Calculated properties

| compound | space group | theory | difference between the direct and fundamental band gaps (HSE06+SOC) [eV] | spin–orbit lowering of the HSE06 gap E$_{g}$ [eV] |
|---|---|---|---|---|
| silicon monotelluride | Pnma | HSE06 with spin-orbit coupling | 0.03 | 0.03 |
| GaAl$_{3}$Sb$_{4}$ | P$\bar{4}$3m | HSE06 with spin-orbit coupling | 0.22 | 0.23 |
| Ge(SeO$_{3}$)$_{2}$ | P2$_{1}$/c | HSE06 with spin-orbit coupling | 0.03 | 0.01 |
| lanthanum oxysulfate | C2/c | HSE06 with spin-orbit coupling | 0.17 | 0.00 |
| Ag2HgGeTeSe3 | Cm | HSE06 with spin-orbit coupling | 0.00 | 0.07 |
| Ba$_{2}$Hf$_{7}$O$_{16}$ | R$\bar{3}$ | HSE06 with spin-orbit coupling | 0.21 | 0.00 |
| HgCdO$_{2}$ | C2/m | HSE06 with spin-orbit coupling | 0.04 | -0.03 |
| InSbS | C2/m | HSE06 with spin-orbit coupling | 0.37 | 0.07 |
| skippenite (Bi2TeSe2) | R-3m | HSE06 with spin-orbit coupling | 0.00 | 1.01 |
| BiCuP$_{2}$S$_{6}$ | R$\bar{3}$ | HSE06 with spin-orbit coupling | 0.29 | 0.67 |
| chalcopyrite lithium gallium telluride | I$\bar{4}$2d | HSE06 with spin-orbit coupling | 0.13 | 0.29 |
| Al$_{4}$SbAs$_{3}$ | P$\bar{4}$3m | HSE06 with spin-orbit coupling | 0.00 | 0.15 |
| Mg$_{2}$Ga$_{2}$Te$_{5}$ | P$\bar{3}$m1 | HSE06 with spin-orbit coupling | 0.00 | 0.27 |
| RbAgGeF$_{6}$ | P312 | HSE06 with spin-orbit coupling | 0.01 | 0.12 |
| chalcostibite copper antimony disulfide | - | HSE06 with spin-orbit coupling | 0.04 | 0.01 |
| MgCd$_{3}$S$_{4}$ | Pmn2$_{1}$ | HSE06 with spin-orbit coupling | 0.00 | 0.02 |
| chalcopyrite silver aluminium telluride | - | HSE06 with spin-orbit coupling | 0.00 | 0.21 |
| CuInSnSe$_{4}$ | I$\bar{4}$ | HSE06 with spin-orbit coupling | 0.00 | 0.11 |
| HgP$_{2}$ | P6$_{3}$/mmc | HSE06 with spin-orbit coupling | 0.20 | 0.13 |
| foordite (tin niobate) | - | HSE06 with spin-orbit coupling | 0.13 | 0.01 |
| Cd$_{3}$BeS$_{4}$ | I$\bar{4}$2m | HSE06 with spin-orbit coupling | 0.00 | 0.03 |
| BeHCl | Immm | HSE06 with spin-orbit coupling | 0.00 | 0.00 |
| Rb2GeF6 | P63mc | HSE06 with spin-orbit coupling | 0.00 | 0.01 |
| CdBeS2 | Pna21 | HSE06 with spin-orbit coupling | 0.00 | 0.02 |
| tripotassium vanadate | P2$_{1}$3 | HSE06 with spin-orbit coupling | 0.00 | 0.00 |
| chalcopyrite zinc germanium arsenide | I$\bar{4}$2d | HSE06 with spin-orbit coupling | 0.00 | 0.09 |
| magnesium metaborate | Pbcn | HSE06 with spin-orbit coupling | 0.28 | 0.00 |
| KLiS | P4/nmm | HSE06 with spin-orbit coupling | 0.03 | 0.03 |
| silicon monosulfide | Cmc2$_{1}$ | HSE06 with spin-orbit coupling | 0.14 | 0.00 |
| ilmenite-type zinc metagermanate | R$\bar{3}$ | HSE06 with spin-orbit coupling | 0.18 | 0.00 |
| BiCuP$_{2}$Te$_{6}$ | R$\bar{3}$ | HSE06 with spin-orbit coupling | 0.07 | 0.24 |
| KCO$_{2}$N$_{5}$ | P2$_{1}$/c | HSE06 with spin-orbit coupling | 0.04 | 0.00 |